{"compound": "AuMnS2", "space_group": "P2/c, #13", "method": "r2SCAN", "remark": "doubtful: it relaxed to a cell whose proportions differ from the given one's by over 8%; without LO-TO splitting", "ω_max(Γ) [cm⁻¹]": 374}
{"compound": "Mg3AsCl3", "space_group": "Pm", "method": "PET-OMAD-S (machine-learned potential)", "remark": "without LO-TO splitting", "ω_max(Γ) [cm⁻¹]": 363}
{"compound": "Ni2AuBi", "space_group": "F-43m, #216", "method": "MACE-MPA-0 (machine-learned potential)", "remark": "without LO-TO splitting", "ω_max(Γ) [cm⁻¹]": 118}
{"compound": "Mg6O5Se", "space_group": "C2/m, #12", "method": "MACE-MPA-0 (machine-learned potential)", "remark": "without LO-TO splitting", "ω_max(Γ) [cm⁻¹]": 538}